Computed values

Within phonons alone in PBEsol, at 300 K, hexagonal La7Ni3 in P63mc is found to have an electron mean free path at room temperature of 1.0 nm.
Within phonons alone in PBEsol, at 300 K, orthorhombic Ti3GaN in Cmcm is found to have an electron mean free path at room temperature of 4.9 nm.
monoclinic Sc5AsSe5 in C2/m was studied in phonons alone in PBEsol, at 300 K, where its electron mean free path at room temperature equals 8.8 nm.
cubic YTh3 in Pm-3m was studied in phonons alone in PBEsol, at 300 K, where its electron mean free path at room temperature equals 3.2 nm.
monoclinic La2Rh2Ge in C2/c was studied in phonons alone in PBEsol, at 300 K, where its electron mean free path at room temperature equals 1.7 nm.
tetragonal TmCo2Ge2 in I4/mmm was studied in phonons alone in PBEsol, at 300 K, where its electron mean free path at room temperature equals 8.7 nm.
cubic LiAuBi in F-43m was studied in the Boltzmann equation for a metal (on r2SCAN's electron-phonon coupling, with PBEsol's spin-orbit correction), where its electron mean free path at room temperature equals 7.57 nm, its phonon-limited electrical resistivity at room temperature (r2SCAN, including any spin-orbit correction) equals 21.57 μΩ-cm, its line resistivity at 8 nm linewidth and 300 K (square cross-section, r2SCAN with any spin-orbit coupling correction) equals 34.1 μΩ-cm, its electron transport relaxation time τ_tr at room temperature (Drude model, r2SCAN, incl. any SOC correction) equals 9.2 fs, its ratio of worst-direction to best-direction resistivity in r2SCAN, after any SOC correction equals 1.00 and its ρ_ph(300 K) along the best-conducting direction (r2SCAN, SOC-corrected where applicable) equals 21.57 μΩ-cm.
cubic ScNi2Al in Fm-3m was studied in phonons alone in r2SCAN, at 300 K, where its electron mean free path at room temperature equals 7.3 nm and its ρ_ph(300 K) equals 13.32 μΩ-cm.
NaCl-type scandium antimonide was studied in the Boltzmann equation for a metal (on r2SCAN's electron-phonon coupling, with PBEsol's spin-orbit correction), where its electron mean free path at room temperature equals 28.2 nm, its ρ_ph(300 K) equals 17.91 μΩ-cm, its line resistivity at 8 nm linewidth and 300 K (square cross-section, r2SCAN with any spin-orbit coupling correction) equals 65.5 μΩ-cm, its electron transport relaxation time τ_tr at room temperature (Drude model, r2SCAN, incl. any SOC correction) equals 41.0 fs, its ratio of worst-direction to best-direction resistivity in r2SCAN, after any SOC correction equals 1.00 and its ρ_ph(300 K) along the best-conducting direction (r2SCAN, SOC-corrected where applicable) equals 17.91 μΩ-cm.
tetragonal Sn5SbTe4 in I4/mmm was studied in phonons alone in PBEsol, at 300 K, where its electron mean free path at room temperature equals 7.1 nm.
Within phonons alone in PBEsol, at 300 K, monoclinic Th5Rh2 in C2/c is found to have an electron mean free path at room temperature of 1.7 nm.
orthorhombic NaSn3Te4 in Cmmm was studied in phonons alone in PBEsol, at 300 K, where its electron mean free path at room temperature equals 3.4 nm.
Within phonons alone in PBEsol, at 300 K, rhombohedral CaZrAs2 in R-3m is found to have an electron mean free path at room temperature of 14.1 nm.
Within phonons alone in r2SCAN, at 300 K, NbRu6Al5 in Immm is found to have an electron mean free path at room temperature of 7.4 nm and a ρ_ph(300 K) of 19.12 μΩ-cm.
Within phonons alone in PBEsol, at 300 K, MgTi4N5 in Immm is found to have an electron mean free path at room temperature of 4.5 nm.
antiperovskite La3InN in Pm-3m was studied in phonons alone in r2SCAN, at 300 K, where its electron mean free path at room temperature equals 6.7 nm and its ρ_ph(300 K) equals 39.66 μΩ-cm.
Within phonons alone in r2SCAN, at 300 K, orthorhombic SrPd5Ge2 in Immm is found to have an electron mean free path at room temperature of 8.3 nm and a ρ_ph(300 K) of 22.96 μΩ-cm.
Within phonons alone in PBEsol, at 300 K, tetragonal Ta5SeS in I4mm is found to have an electron mean free path at room temperature of 8.5 nm.
tetragonal TcAl in P4/nmm was studied in phonons alone in PBEsol, at 300 K, where its electron mean free path at room temperature equals 29.4 nm.
hexagonal YAgSn in P63mc was studied in phonons alone in r2SCAN, at 300 K, where its electron mean free path at room temperature equals 29.8 nm.
tetragonal YThN2 in P4/mmm was studied in phonons alone in PBEsol, at 300 K, where its electron mean free path at room temperature equals 11.6 nm.
Sr2Ag12Al5 in R-3m was studied in phonons alone in r2SCAN, at 300 K, where its electron mean free path at room temperature equals 13.4 nm and its phonon-limited electrical resistivity at room temperature (r2SCAN, including any spin-orbit correction) equals 17.41 μΩ-cm.
trigonal Y2MgAg3 in P-3m1 was studied in phonons alone in r2SCAN, at 300 K, where its electron mean free path at room temperature equals 3.42 nm.
Within the Boltzmann equation for a metal (on r2SCAN's electron-phonon coupling, with PBEsol's spin-orbit correction), half-Heusler MgAuSn in F-43m is found to have an electron mean free path at room temperature of 15.3 nm, a phonon-limited electrical resistivity at room temperature (r2SCAN, including any spin-orbit correction) of 8.54 μΩ-cm, a line resistivity at 8 nm linewidth and 300 K (square cross-section, r2SCAN with any spin-orbit coupling correction) of 22.0 μΩ-cm, an electron transport relaxation time τ_tr at room temperature (Drude model, r2SCAN, incl. any SOC correction) of 13.9 fs, a ratio of worst-direction to best-direction resistivity in r2SCAN, after any SOC correction of 1.00 and a ρ_ph(300 K) along the best-conducting direction (r2SCAN, SOC-corrected where applicable) of 8.54 μΩ-cm.